compound	space group	theory	remark	alloy formation enthalpy from the I-42d parent compounds Hg2SSe and Zn2SSe [meV per atom]
Zn3HgS2Se2	C2	LDA+U	doubtful: it includes the strain energy of another functional's geometry	8.994